DFT results

harmonic transition-state theory on r2SCAN+rVV10//rev-vdW-DF2 predicts that SiIN(C(CH$_3$)(NCH(CH$_3$)$_2$))(CH(CH$_3$)$_2$)* → SiN(C(CH$_3$)(NCH(CH$_3$)$_2$))(CH(CH$_3$)$_2$)* + I* on the Ni/Si-terminated NiSi(111) surface (remark: the same calculation in rev-vdW-DF2 missed its lab check on barriers; the saddle has no imaginary mode on a rigid slab) has a 300 °C reverse rate constant per site at unit coverages, log10(k/s⁻¹) of 1.3.

HSE06 on r2SCAN geometries gives a Zn atom (bonded to 5 O and 1 H; to 5 O without the defect; 1.75 Å from the defect) at an O vacancy holding two H (charge 0; as two H on metals; the missing O was bonded to 1 In, 1 Ga and 1 Zn; nearest metals Zn at 2.1 Å, In at 2.1 Å, Zn at 2.7 Å, Ga at 3.0 Å and Ga at 3.1 Å) in InGaZnO$_4$ quenched into the amorphous state at 3 K ps⁻¹ (remark: such values missed their lab check; a learned potential made the glass) a C_Q (e²qQ/h) of ⁶⁷Zn of -17.4 MHz.